Computed values

Task: estimate the DFT (LDA) result for monoclinic Pd2Se3S (space group P21).
Answer: density of states within about 0.4 eV of the Fermi level 0.268 states/eV per atom

Task: estimate the revPBE result for trigonal NiCuIn (space group P3m1) (at a pressure of 5 GPa).
Answer: density of states within about 0.4 eV of the Fermi level 0.488 states/eV per atom

Q: What does revTPSS give for TiTaWCo9 (space group P3m1) (-2.4% uniaxial strain along [0001])?
A: The density of states within about 0.4 eV of the Fermi level is 0.915 states/eV per atom.

Task: estimate the DFT-PBEsol result for MnFeGa4O8 (space group F-43m) (-3.6% uniaxial strain along [110]) (remark: not the ground state; doubtful).
Answer: density of states within about 0.4 eV of the Fermi level 0.207 states/eV per atom and spin polarisation near the Fermi level -95.68 %